DFT results

Within linear response in r2SCAN, Cd2Pd6H (No. 225) is found to have an electron-phonon coupling λ of 0.31.
AlTcHf2 (No. 225) was studied in linear response in r2SCAN, where its electron-phonon coupling λ equals 0.28.
Within linear response in r2SCAN, RuV8 (No. 139) is found to have an electron-phonon coupling λ of 0.91.
InNb4C2 (No. 63) was studied in linear response in PBEsol, where its electron-phonon coupling λ equals 0.52.
Zr5N6 (No. 12) was studied in linear response in r2SCAN, where its electron-phonon coupling λ equals 0.79.
Within linear response in r2SCAN, fluorite-type cobalt disilicide (No. 225) is found to have an electron-phonon coupling λ of 0.39.
Within linear response in PBEsol, Ru6Ta2B (No. 225) is found to have an electron-phonon coupling λ of 0.48.
Within linear response in PBEsol, DySe (Fm-3m) is found to have an electron-phonon coupling λ of 0.75.